Calculated properties

The reaction NH2* + H2S → SH* + NH3 (surface group's replacement) on AlN(10-10) with every surface Al capped by one NH2 and every surface N by one H (0.93 nm² surface cell) was studied in r2SCAN+rVV10, where its Al–S interatomic distance for the new bond in the product structure equals 2.27 Å.